## amorphous Hf75Al25 oxynitride with 25% N
r2SCAN results
remark: a learned potential made the glass
dielectric constant κ (static): 19.5

## amorphous Al74Si26 oxynitride with 43% N
r2SCAN results
remark: a learned potential made the glass
dielectric constant κ (static): 8.72

## non-crystalline Ge46Si17Te10Se27
r2SCAN results
remark: a learned potential made the glass
dielectric constant κ (static): 17.2

## non-crystalline 56Nb2O5·29Ta2O5·15La2O3
r2SCAN results
remark: a learned potential made the glass
dielectric constant κ (static): 20.3